Zr2Si3C5 (No. 44)
functional: PET-OMat-S (machine-learned potential)
Voigt–Reuss–Hill shear modulus: 99.62 GPa
Young's modulus (Voigt–Reuss–Hill average): 250.7 GPa
isotropic Poisson ratio (VRH): 0.258
polycrystalline longitudinal sound velocity: 8.110 km s⁻¹
polycrystalline transverse sound velocity: 4.630 km s⁻¹
θ_D from the mean sound velocity: 675.2 K

Cu2GeTe3 (P31m)
functional: PET-OMat-S (machine-learned potential)
Voigt–Reuss–Hill shear modulus: 11.00 GPa
Young's modulus (Voigt–Reuss–Hill average): 30.65 GPa
C11: 62.27 GPa
C12: 47.92 GPa
C13: 31.33 GPa
C33: 81.56 GPa

PdIn2SnBi (P3m1)
functional: PET-OMat-S (machine-learned potential)
Voigt–Reuss–Hill shear modulus: 9.63 GPa
Young's modulus (Voigt–Reuss–Hill average): 27.06 GPa
C11: 56.63 GPa
C12: 39.77 GPa
C13: 45.21 GPa
C33: 55.42 GPa

NbTaW (No. 74)
functional: MACE-MPA-0 (machine-learned potential)
Voigt–Reuss–Hill shear modulus: 63.66 GPa
Young's modulus (Voigt–Reuss–Hill average): 174.2 GPa
isotropic Poisson ratio (VRH): 0.368
polycrystalline longitudinal sound velocity: 4.664 km s⁻¹
polycrystalline transverse sound velocity: 2.131 km s⁻¹
θ_D from the mean sound velocity: 272.5 K
experimental value: NbTaW (bcc, Im-3m): Young's modulus = 316.7 GPa (film, nanoindentation)

Cd3MgS2Te2 (No. 160)
functional: PET-OMAD-S (machine-learned potential)
Voigt–Reuss–Hill shear modulus: 14.48 GPa
Young's modulus (Voigt–Reuss–Hill average): 39.37 GPa
C11: 69.62 GPa
C12: 36.41 GPa
C13: 32.98 GPa
C33: 77.18 GPa

CaZr2Co2 (No. 139)
functional: PET-OMat-S (machine-learned potential)
Voigt–Reuss–Hill shear modulus: 30.55 GPa
Young's modulus (Voigt–Reuss–Hill average): 81.89 GPa
C11: 126.2 GPa
C12: 79.14 GPa
C13: 65.98 GPa
C33: 103.0 GPa

Mg6GeO8 (No. 225)
functional: PET-OMAD-S (machine-learned potential)
Voigt–Reuss–Hill shear modulus: 103.7 GPa
Young's modulus (Voigt–Reuss–Hill average): 250.2 GPa
C11: 255.6 GPa
C12: 85.85 GPa
C44: 118.5 GPa
isotropic Poisson ratio (VRH): 0.207

WV3C4 (No. 38)
functional: PET-OMAD-S (machine-learned potential)
Voigt–Reuss–Hill shear modulus: 51.23 GPa
Young's modulus (Voigt–Reuss–Hill average): 142.7 GPa
isotropic Poisson ratio (VRH): 0.392
polycrystalline longitudinal sound velocity: 6.460 km s⁻¹
polycrystalline transverse sound velocity: 2.719 km s⁻¹
θ_D from the mean sound velocity: 405.3 K

KCuTe (No. 187)
functional: PET-OMat-S (machine-learned potential)
Voigt–Reuss–Hill shear modulus: 17.61 GPa
Young's modulus (Voigt–Reuss–Hill average): 43.72 GPa
C11: 80.60 GPa
C12: 26.29 GPa
C13: 7.85 GPa
C33: 35.66 GPa

TiIrAl3 (No. 156)
functional: PET-MAD-S 1.6 (machine-learned potential)
Voigt–Reuss–Hill shear modulus: 51.95 GPa
Young's modulus (Voigt–Reuss–Hill average): 136.2 GPa
C11: 189.5 GPa
C12: 104.7 GPa
C13: 62.91 GPa
C33: 242.4 GPa

TaTi3CN (Imm2)
functional: PET-OMAD-S (machine-learned potential)
Voigt–Reuss–Hill shear modulus: 104.1 GPa
Young's modulus (Voigt–Reuss–Hill average): 262.0 GPa
isotropic Poisson ratio (VRH): 0.259
polycrystalline longitudinal sound velocity: 6.529 km s⁻¹
polycrystalline transverse sound velocity: 3.724 km s⁻¹
θ_D from the mean sound velocity: 525.0 K

CaMg2Cd3 (P4/mmm)
functional: MACE-MPA-0 (machine-learned potential)
Voigt–Reuss–Hill shear modulus: 14.99 GPa
Young's modulus (Voigt–Reuss–Hill average): 39.10 GPa
C11: 38.90 GPa
C12: 28.85 GPa
C13: 29.40 GPa
C33: 48.89 GPa

Mg3Zr2Ru (No. 123)
functional: PET-OMat-S (machine-learned potential)
Voigt–Reuss–Hill shear modulus: 18.33 GPa
Young's modulus (Voigt–Reuss–Hill average): 50.41 GPa
C11: 132.4 GPa
C12: 52.75 GPa
C13: 47.58 GPa
C33: 73.96 GPa

Sn3InN (No. 221)
functional: MACE-MPA-0 (machine-learned potential)
Voigt–Reuss–Hill shear modulus: 2.29 GPa
Young's modulus (Voigt–Reuss–Hill average): 6.73 GPa
C11: 41.49 GPa
C12: 33.65 GPa
C44: 1.57 GPa
isotropic Poisson ratio (VRH): 0.469

Ba3PtAu2As3 (No. 155)
functional: PET-MAD-S 1.6 (machine-learned potential)
Voigt–Reuss–Hill shear modulus: 30.70 GPa
Young's modulus (Voigt–Reuss–Hill average): 77.93 GPa
maximum zone-centre vibrational frequency of the computational cell: 191.3 cm^-1
BaAuAs–BaPtAs mixing energy (P-6m2 endmembers as reference): 0.250 meV/atom
isotropic Poisson ratio (VRH): 0.269
polycrystalline longitudinal sound velocity: 3.410 km s⁻¹

CsRbAl2S4 (C2)
functional: PET-MAD-S 1.6 (machine-learned potential)
Voigt–Reuss–Hill shear modulus: 9.09 GPa
Young's modulus (Voigt–Reuss–Hill average): 23.17 GPa
maximum zone-centre vibrational frequency of the computational cell: 523.0 cm^-1
isotropic Poisson ratio (VRH): 0.275
polycrystalline longitudinal sound velocity: 3.251 km s⁻¹
polycrystalline transverse sound velocity: 1.812 km s⁻¹